At the HSE06 level, monoclinic tungsten(IV) oxide shows a magnetic moment of 0.0 μB/atom.